Calculated properties

crystal & space group & case & method & result \\
\hline
In3Se2S & Cm & 2D form, 2-layer slab & HSE06@PBE & ionization potential 6.16 eV \\
ScGa2Al3N6 & Cm & - & PET-MAD-S 1.6 (machine-learned potential) & transverse speed of sound in a polycrystal 4.837 km/s; elastic Debye temperature 712.8 K \\
MgCd3Zn4O8 & P3m1 & neutral Mg on the Zn site (Mg_Zn) (site 2 of 2), 32-atom simulation cell, with respect to the elemental phases & PBEsol & defect formation energy -2.47 eV \\
SnPtS4 & C2/m & sheet, 3 layers & PBE0@PBE & theoretical band gap 2.37 eV \\